Calculated properties

| compound | case | theory | zero-point energy [eV] |
|---|---|---|---|
| gaseous Pt(OAc)2⁺ | doublet, cation of: bis(acetato)platinum | ωB97X-D3(BJ) | 2.829 |